formula	space group	theory	result
ZrBa2Li2S5	C2/m	hybrid DFT (HSE06)	lattice constant a 13.62 Å; lattice constant b 4.012 Å; lattice constant c 9.715 Å; density 3.841 g/cm³; mean distance to the nearest neighbour 2.548 Å; β of the conventional cell 118.4 °
Al3Ag7	Pmm2	DFT (r2SCAN)	lattice constant a 2.937 Å; lattice constant b 4.014 Å; lattice constant c 14.22 Å; density 8.277 g/cm³; mean distance to the nearest neighbour 2.778 Å; shortest distance between two atoms 2.703 Å